{"compound": "MnRu2As", "space_group": "Fm-3m", "method": "DFT-LDA", "N(E) within ~0.4 eV of EF [states/eV per atom]": 0.682, "spin polarization around the Fermi energy [%]": 57.43, "maximum atom-resolved spin moment [Bohr magnetons]": 3.103, "MAE per atom (> 0 for easy axis) [meV per atom]": 0.000, "magnetocrystalline anisotropy constant K (K > 0 for an easy axis) [MJ/m³]": 0.000, "local orbital moment on the most magnetic species [Bohr magnetons]": 0.045}
{"compound": "SrCu", "space_group": "Pnma", "system": "neutral Sr vacancy (site 2 of 2), 32-atom cell", "method": "HSE06 hybrid DFT", "N(E) within ~0.4 eV of EF [states/eV per atom]": 0.477}
{"compound": "intermetallic Sr3Ag2", "space_group": "R-3, no. 148", "method": "HISS", "N(E) within ~0.4 eV of EF [states/eV per atom]": 0.618}
{"compound": "intermetallic AuAgIn4", "space_group": "P4/mmm, no. 123", "system": "point defect Au_In[0], periodic cell with 24 atoms", "method": "r2SCAN meta-GGA", "N(E) within ~0.4 eV of EF [states/eV per atom]": 0.349}